| Compound | Symmetry | Method | Result |
|---|---|---|---|
| orthorhombic calcium gallate | Cmcm | DFT (r2SCAN) | mean electron effective mass 0.29 electron masses |
| BaCaIn2Al2Te8 | P422 | DFT-PBEsol | volume 33.9 Å³ per atom |